First-principles data

TASK run on La5AuS8 [I-4] finished: directionally averaged hole effective mass (harmonic mean) = 0.932 m_e
DFT-r2SCAN run on AlGa3Te6 [P1] finished: directionally averaged hole effective mass (harmonic mean) = 0.665 m_e, Hill-averaged shear modulus GH = 16.83 GPa, modulus of elasticity (Hill average) = 41.45 GPa, highest phonon frequency at q = 0 for the cell used in the calculation = 335.3 cm⁻¹, Al2Te3–Ga2Te3 mixing energy (Imm2 endmembers as reference) = 1.217 meV per atom, Poisson's ratio (Hill) = 0.231
HSE06+D3(BJ) run on AlSSbSi [P3m1] (remark: doubtful) finished: directionally averaged hole effective mass (harmonic mean) = 0.221 m_e
DFT-PBEsol run on Ag2Cl6GeSr [R3] (remark: doubtful) finished: directionally averaged hole effective mass (harmonic mean) = 1.516 m_e
DFT-r2SCAN run on LiSe2Ta [P-6m2] finished: directionally averaged hole effective mass (harmonic mean) = 0.822 m_e
DFT-PBEsol run on BrCl3K2O2Os [Fmm2] (remark: doubtful) finished: directionally averaged hole effective mass (harmonic mean) = 1.944 m_e
DFT-r2SCAN run on Cl3F3RaSn [P1] (remark: doubtful) finished: directionally averaged hole effective mass (harmonic mean) = 5.976 m_e
DFT-r2SCAN run on Al2AuCuS4 [I-4] finished: directionally averaged hole effective mass (harmonic mean) = 0.981 m_e, highest phonon frequency at q = 0 for the cell used in the calculation = 455.6 cm⁻¹
DFT-r2SCAN run on B4NAs2Bi [I-4] finished: directionally averaged hole effective mass (harmonic mean) = 0.305 m_e
MGGAC run on ordered In0.25Ga0.5Al0.25Sb [R3m] finished: directionally averaged hole effective mass (harmonic mean) = 0.192 m_e
optPBE-vdW run on H2Pb2SOI2 [Cm] finished: directionally averaged hole effective mass (harmonic mean) = 1.234 m_e
HLE17 run on KGaSnSeS3 [P1] (remark: doubtful) finished: directionally averaged hole effective mass (harmonic mean) = 1.726 m_e
optB86b-vdW run on ordered Ba2Sn0.5Si0.5O4 [Pm] (remark: doubtful) finished: directionally averaged hole effective mass (harmonic mean) = 4.899 m_e
rev-vdW-DF2 run on Pb6S5Te [C2/m] (remark: doubtful) finished: directionally averaged hole effective mass (harmonic mean) = 0.135 m_e
rVV10 run on Mo4S7Se [Cm] finished: directionally averaged hole effective mass (harmonic mean) = 0.798 m_e, Hill-averaged shear modulus GH = 34.90 GPa, modulus of elasticity (Hill average) = 86.74 GPa, Poisson's ratio (Hill) = 0.243
MGGAC run on GePbPt4Sn2Zr4 [Cm] finished: directionally averaged hole effective mass (harmonic mean) = 0.432 m_e
LDA+U run on KMgVO4 [Cmcm] finished: directionally averaged hole effective mass (harmonic mean) = 1.971 m_e
optB88-vdW run on ordered Ba0.5Sr0.5MgSe0.5S1.5 [Pmm2] finished: directionally averaged hole effective mass (harmonic mean) = 0.583 m_e, Ba2Mg2SeS3–Sr2Mg2SeS3 mixing energy (Pmm2 endmembers as reference) = 11.36 meV per atom
r²SCAN+SOC run on AsBr6Li2Na [R-3] finished: directionally averaged hole effective mass (harmonic mean) = 2.848 m_e
DFT-PBEsol run on SrYAgS3 [Cmcm] finished: directionally averaged hole effective mass (harmonic mean) = 0.519 m_e
DFT-PBEsol run on GeMgO4Zn [Imma] (remark: doubtful) finished: directionally averaged hole effective mass (harmonic mean) = 1.351 m_e
HLE17 run on CdGaSbSe [R3m] finished: directionally averaged hole effective mass (harmonic mean) = 0.084 m_e
DFT-PBEsol run on ordered Cs0.2K0.8H [C2/m] (remark: doubtful) finished: directionally averaged hole effective mass (harmonic mean) = 1.379 m_e
MS0 run on CuLuO2 [R-3m] (remark: doubtful) finished: directionally averaged hole effective mass (harmonic mean) = 3.056 m_e